Computed values

Task: estimate the r2SCAN+rVV10 result for the zinc iron zirconium sulfide ZnFeZrS7 in Pm, no. 6 (non-spin-polarized).
Answer: heat of formation -0.73 eV per atom